Computed values

* LaHS2 in P21/m, no. 11: DFT-PBEsol volume per atom 21.4 Å^3/atom
* TiNbCN in I41md, no. 109, Sb at the Nb position (Sb_{Nb}), 1 of 8 replaced: r²SCAN+SOC average DOS within approximately ±0.4 eV of the Fermi level 0.321 states/eV per atom
* CaCuBi(10-10) slab in P63mc, no. 186, 4.0 Å slab: HSE12+SOC theoretical band-gap energy 0.96 eV
* Mn3Fe2Ge3 in Fmmm, no. 69: TM (remark: doubtful: it includes the strain energy of another functional's geometry) Mn5Ge3–Fe5Ge3 mixing energy (Im-3m endmembers as reference) -21.69 meV/atom
* Hf8Sn(1 0 0) slab in I4/mmm, no. 139, 9.5 Å slab: DFT (r2SCAN) WF 3.56 eV
* MnFe2Ni in P3m1, no. 156: DFT-PBEsol (remark: without LO-TO splitting) highest-frequency Γ mode without LO–TO splitting 328 1/cm
* Co2CuAl3 in P4/mmm, no. 123: DFT-PBEsol bulk elastic modulus 169 GPa
* Ga4Al4As7Sb in Cm, no. 8, neutral As vacancy (V_{As}) (site 7 of 7), 32-atom host supercell, chemical potentials taken from the elemental phases: hybrid DFT (HSE06) (remark: doubtful: it includes the strain energy of another functional's geometry) E_f 4.00 eV